Computed values

## Zr₂C, (001) slab, ca. 9 Å thick, outermost zirconium exchanged for titanium
PBEsol results
average distance from each atom to its closest neighbor: 2.164 Å
vertical distance between the top and bottom atoms: 6.814 Å
distance from a substituted site to the nearest host atom in the film: 2.087 Å

## InCrS₃ (#36)
LDA+U results
magnetization M: 0.60 Bohr magnetons per atom

## BaCaZnIn (F-43m), neutral Ba-on-Ca antisite, 32-atom cell, from the pure elements
PET-OMAD-S (machine-learned potential) results
E_form: 0.24 eV

## Pt₂CuAl (#123), point defect Zn_{Al}, 1 out of 8
PBEsol results
substitution energy: 1.18 eV